1. rhombohedral lanthanum aluminium oxide, F-on-O substitution (F_O): r2SCAN meta-GGA net atomic charge of F from Bader analysis, defect charge state +1 -0.91 e